At the RPBE level, Ga at the coincidence interface of Cu(111) with N-terminated TiN(111) (one solute atom per 0.66 nm², matched at 4:3 surface cells, rotated by 30°, TiN strained by -2.4% and -2.4%) (remark: not checked against measurements; an idealized interface, with no sites tried inside the TiN) shows a segregation energy at the most stable site, relative to a substitutional site in bulk Cu (negative = favorable segregation) of 0.01 eV.

According to RPBE, Pd at the Σ5 (001) twist GB in fcc Cu (area per solute atom of 0.64 nm²) (remark: the same calculation in r2SCAN missed its lab check) has a segregation energy at the most stable site, relative to a substitutional site in bulk Cu (negative = favorable segregation) of -0.23 eV.